First-principles data

| compound | functional | work of separation [J/m²] | shortest distance across [Å] | interface dipole [eV] |
|---|---|---|---|---|
| hexagonal Si₃N₄(112̄0) grown on orthorhombic MgB₇(011) | r2SCAN+rVV10 | 2.66 | 1.56 | 1.74 |